Computed values

Within r²SCAN, the orthorhombic YGe(100) surface (space group Pnma) (Y-terminated, with Ge beneath) is found to have an electron work function of 2.41 eV.
The (11-21) surface of HfNiAl (space group P-62m) (ending in 2 Ni over 2 Hf) was studied in r²SCAN, where its electron work function equals 4.17 eV.
the orthorhombic Cu₁₂Sb₃AsS₁₆(100) surface (space group Amm2) (S-terminated, with 2 Cu, S, CuSbS₂ and Cu₂S₂ beneath) was studied in r²SCAN, where its electron work function equals 5.58 eV.
Within r²SCAN, the tetragonal LaOs₄B₄(110) surface (space group P4₂/n) (terminated by a half layer of La, with B beneath) is found to have an electron work function of 2.97 eV.
the hexagonal DyPtP(101̄1) surface (space group P6̄m2) (P-terminated, with Dy beneath) was studied in r²SCAN, where its electron work function equals 3.98 eV.
Within r²SCAN, the tetragonal MgPd₅Te(001) surface (space group P4/mmm) (terminated by a half layer of Te, with 2 Pd beneath) is found to have an electron work function of 4.93 eV.
the cubic CaPd₃O₄(111) surface (space group Pm3̄n) (Ca-terminated, with Pd₃O₄ beneath) was studied in r²SCAN, where its electron work function equals 3.45 eV.
the tetragonal ZrPd₂Pt₅(101) surface (space group I4/mmm) (terminated by a half layer of Pt, with Pt and Pd beneath) was studied in r²SCAN, where its electron work function equals 5.12 eV.